Calculated properties

monoclinic ZrO2, selenium incorporated on the oxygen sublattice, charge -1, spin 1/2, on the O site with 3 Zr at a mean 2.09 Å, about C1 symmetry, nucleus: Zr with 7 O at 2.06 to 2.29 Å, 3.13 Å from the atom with the most spin; DD-PBE0 on HSE06 geometries (remark: hardly checked against measurements for such a metal; the orbital term is left out, and may be large; the isotropic part lacks core polarization); axial ⁹¹Zr hyperfine coupling b (A∥ = a + 2b): -6.57 MHz